formula, space group, case, method, work function [eV]
Cr2Rh3Zn(101), #123, 8.5 Å thick film, DFT-PBEsol, 4.21
Ta4GaAlC2, P-6m2, "(11-20) surface, 6.2 Å film", DFT-PBEsol, 3.86
La2Cu3Ga6(10-10), #189, 6.6 Å thick film, hybrid DFT (HSE06), 3.09
NbTe2, #187, "atomically thin sheet, number of layers: 3", rVV10, 5.25